Computed values

Crystal  System  Theory  Remark  Result
amorphous InGaZnO₄ (a-InGaZnO₄)  O atom (bonded to 1 In, 1 Ga and 2 Zn; 2.49 Å from the defect) at an O vacancy holding one H (charge -1; as H on metal; the missing O was bonded to 2 In and 2 Zn; nearest metals Zn at 1.6 Å, Zn at 2.2 Å, In at 2.3 Å, In at 2.6 Å and Zn at 3.1 Å)  r2SCAN  not checked against measurements; a learned potential made the glass; it may ionize in a larger cell; metals trap two of the electrons, and in HSE06 such forms are almost never as stable as charge +1; includes a lasting rearrangement of the glass; without the cell's charged background, about 0.2 eV higher per unit of positive charge; with the core hole its sign may differ  initial-state contribution to the O 1s binding energy shift from the average over O atoms in the defect-free film 0.42 eV; initial-state contribution to the O 1s binding energy shift, referenced to the same atom with no defect present 0.15 eV
non-crystalline In-Ga oxide of metal composition In:Ga = 2:1  O atom (bonded to 2 In and 2 Ga; to 1 In and 2 Ga without the defect; 2.58 Å from the defect) at an O vacancy holding one H (charge -1; as H on metal; the missing O was bonded to 3 In and 1 Ga; nearest metals In at 1.7 Å, Ga at 2.2 Å, In at 2.2 Å, Ga at 2.5 Å and Ga at 3.5 Å)  r2SCAN  not checked against measurements; a learned potential made the glass; metals trap two of the electrons, and in HSE06 such forms are almost never as stable as charge +1; without the cell's charged background, about 0.2 eV higher per unit of positive charge; with the core hole its sign may differ  initial-state contribution to the O 1s binding energy shift from the average over O atoms in the defect-free film 0.59 eV; initial-state contribution to the O 1s binding energy shift, referenced to the same atom with no defect present 0.43 eV
amorphous In-Ga-Zn oxide (In:Ga:Zn = 10:1:1)  interstitial H (charge -1; with two electrons trapped on metals)  r2SCAN  not checked against measurements; a learned potential made the glass; without the cell's charged background, about 0.2 eV higher per unit of positive charge; with the core hole its sign may differ; most sites may ionize in a larger cell; some sites aren't minima in HSE06; most sites include a lasting rearrangement of the glass; most sites are probably less stable than at charge +1  initial-state O 1s BE shift (avg. over non-OH O within 4 Å of the defect vs. same atoms without it, avg. of 17 sites) -0.02 eV; initial-state O 1s BE shift (avg. over non-OH O within 4 Å of the defect vs. same atoms without it, min. of 17 sites) -0.18 eV; initial-state O 1s BE shift (avg. over non-OH O within 4 Å of the defect vs. same atoms without it, max. of 17 sites) 0.19 eV
a-In–Ga–Zn–O with cation ratio In:Ga:Zn = 5:1:3  O atom (bonded to 2 In and 2 Zn; 3.59 Å from the defect) (the higher in shift of 2 such) at interstitial H (charge +1; as a hydroxyl; nearest metals Zn at 2.6 Å, In at 2.8 Å, Zn at 2.8 Å, In at 2.9 Å and Ga at 3.0 Å)  r2SCAN  not checked against measurements; a learned potential made the glass; includes a lasting rearrangement of the glass; without the cell's charged background, about 0.2 eV higher per unit of positive charge; with the core hole its sign may differ  initial-state contribution to the O 1s binding energy shift from the average over O atoms in the defect-free film 0.14 eV; initial-state contribution to the O 1s binding energy shift, referenced to the same atom with no defect present -0.12 eV
amorphous Ga₂O₃ (a-Ga₂O₃)  O atom (bonded to 4 Ga; 2.58 Å from the defect) at interstitial H (charge -1; as H on metal; nearest metals Ga at 1.5 Å, Ga at 1.9 Å, Ga at 2.9 Å, Ga at 3.2 Å and Ga at 3.3 Å)  r2SCAN  not checked against measurements; a learned potential made the glass; usually not the lowest form at this charge; without the cell's charged background, about 0.2 eV higher per unit of positive charge; with the core hole its sign may differ  initial-state contribution to the O 1s binding energy shift from the average over O atoms in the defect-free film 0.52 eV; initial-state contribution to the O 1s binding energy shift, referenced to the same atom with no defect present -0.14 eV
non-crystalline In-Ga oxide of metal composition In:Ga = 1:1  O atom (bonded to 1 In and 2 Ga; 2.39 Å from the defect) at interstitial H (charge -1; as H on metal; nearest metals In at 1.8 Å, Ga at 2.1 Å, In at 2.3 Å, Ga at 3.3 Å and In at 3.4 Å)  r2SCAN  not checked against measurements; a learned potential made the glass; usually not the lowest form at this charge; without the cell's charged background, about 0.2 eV higher per unit of positive charge; with the core hole its sign may differ  initial-state contribution to the O 1s binding energy shift from the average over O atoms in the defect-free film -0.72 eV; initial-state contribution to the O 1s binding energy shift, referenced to the same atom with no defect present -0.71 eV
non-crystalline In-Zn oxide of metal composition In:Zn = 1:3  O atom (bonded to 1 In and 3 Zn; 3.58 Å from the defect) at an O vacancy (charge +2; the missing O was bonded to 4 Zn; nearest metals Zn at 2.4 Å, Zn at 2.5 Å, Zn at 2.5 Å, Zn at 2.6 Å and Zn at 2.8 Å)  r2SCAN  not checked against measurements; a learned potential made the glass; without the cell's charged background, about 0.2 eV higher per unit of positive charge; with the core hole its sign may differ  initial-state contribution to the O 1s binding energy shift from the average over O atoms in the defect-free film 0.06 eV; initial-state contribution to the O 1s binding energy shift, referenced to the same atom with no defect present 0.29 eV